Calculated properties

MnRhCuGa (F-43m, No. 216) | r2SCAN | unscreened intraband plasma energy 4.50 eV | lowest plasmon energy 14.59 eV | solar absorptance of an opaque sample 40 % | luminous transmittance T<sub>lum</sub> for a 10 nm thin film 24 % | absorptive part ε<sub>2</sub> of the interband dielectric function averaged from 800 to 2500 nm 37